crystal; space group; system; theory; remark; result
Mn₂AlO₆; Cmmm; -; r²SCAN; -; atomic volume 9.1 A^3/atom
Zr₃Re₁₀N₂₀; Pmma; neutral N-site vacancy, N-rich conditions; r²SCAN; -; formation enthalpy 0.25 eV
NaMoN₂; P6₃/mmc; -; r²SCAN; the magnetic order is undecided; "largest atom-resolved magnetic moment 0.22 μB; magnetization 0.14 T; spin polarization ratio at the Fermi energy (absolute value) 54 %; E(lowest non-FM order) − E(FM) 0.0 meV per magnetic atom"
Pd5PbSb; I4/mmm; (001) surface; RPBE; relaxed again to a volume 11% larger than its try's; "RPBE adsorption energy of O 1.46 eV; ΔE_ads(OH) at the RPBE level 0.56 eV; ΔE_O* − ΔE_OH* from RPBE 0.91 eV"